Computed values

β-Si₃N₄(0001) slab terminated by 6.0 NH₂ and 6.0 NH per square nanometer of surface, surface N atom (bonded to 2 Si, and to Ga of the adsorbate; 1.4 Å below the adsorbate-free surface's top heavy atom) beside the adsorbed product of the step N-GaEt2* + NH3 → N-GaEt(NH2)* + C2H6 (earlier: GaEt3 binds at N-H and loses Et as C2H6), coverage 0.67 per nm² by r2SCAN on r2SCAN+rVV10 geometries (remark: the product may have lower forms) => Bader effective charge of nitrogen in the ground state -2.13 e, Bader atomic charge q(N) in the core-hole final state, hole charge counted -1.62 e